Calculated properties

| Crystal | Space group | Method | Refractive index at 589 nm (perpendicular to the ab plane) | Refractive index at 589 nm (along b) | Refractive index at 589 nm (along a) |
|---|---|---|---|---|---|
| Cs3Ba2USe6 | C2/m, No. 12 | r2SCAN+rVV10 shifted to the HSE06 gap | 2.31 | 2.38 | 2.39 |